DFT results

Formula	Space group	System	Theory	Result
BiInSb2Te6	Cm	Br at the Te position (Br(Te)) (site 3 of 6), substituted fraction x = 1/18	DFT-LDA	calculated energy separation between the highest filled and lowest empty states 0.000 eV
WMo3Se6Te2	Cm	P at the Se position (P(Se)) (site 6 of 6), substituted fraction x = 1/12	DFT-LDA	calculated energy separation between the highest filled and lowest empty states 0.000 eV
Ga7P5Sb2	Cm	Zn at the Ga position (Zn(Ga)) (site 3 of 7), substituted fraction x = 1/21	HSE06 hybrid DFT	calculated energy separation between the highest filled and lowest empty states 0.000 eV
Sr2CuO2Cl	R-3m	F substituting for O, 1 in 8	HSE06 hybrid DFT	calculated energy separation between the highest filled and lowest empty states 1.404 eV; total magnetic moment per cell 1 μB; highest spin moment of any atom 0.199 μB